Computed values

As2BIn in P-4m2, under biaxial strain of +3% in the (001) plane
functional: DFT (r2SCAN)
remark: without LO-TO splitting
highest optical phonon frequency at Γ: 563 cm^-1

Al8As5P3 in R3m
functional: PET-MAD-S 1.6+D3(BJ) (machine-learned potential)
remark: without LO-TO splitting
highest optical phonon frequency at Γ: 466 cm^-1